Calculated properties

Crystal & Case & Functional & Shortest bond from adsorbate C to surface Ru [Å] & Shortest bond from adsorbate O to surface Ru [Å] & C-H bond length within the adsorbate [Å] & C-O bond length within the adsorbate [Å] \\
\hline
HCHO on the (0001) surface of ruthenium precovered with 2.9 PF$_{3}$ species per nm² & A = 1.02 nm² & rev-vdW-DF2 & 2.14 & 2.14 & 1.10 & 1.41 \\